Computed values

* Sn4ZnAu3Ca2 [P-4m2]: DFT (r2SCAN) unscreened free-electron (Drude) plasma energy 4.48 eV, lowest bare plasma energy over all polarisations 3.10 eV, energy of the lowest-lying plasmon 12.49 eV, solar absorptivity of the opaque material 41 %, light transmittance τv of a 10 nm layer 21 %, width of the energy range where the principal components of Re ε differ in sign 0.00 eV
* Sc3HfAl8 [R3m]: DFT (r2SCAN) unscreened free-electron (Drude) plasma energy 3.31 eV, lowest bare plasma energy over all polarisations 2.88 eV, energy of the lowest-lying plasmon 15.37 eV, solar absorptivity of the opaque material 40 %, light transmittance τv of a 10 nm layer 14 %, width of the energy range where the principal components of Re ε differ in sign 0.00 eV
* ordered Rb0.5Na0.5PbI3 [R3]: r2SCAN+rVV10 average atomic basin volume of rubidium from Bader analysis 29.8 Å3, average atomic basin volume of sodium from Bader analysis 10.7 Å3, average atomic basin volume of lead from Bader analysis 27.1 Å3, average atomic basin volume of iodine from Bader analysis 55.4 Å3
* CuPdIrMg3Y3 [P-6]: DFT (r2SCAN) density of states at the Fermi energy 0.73 per eV per atom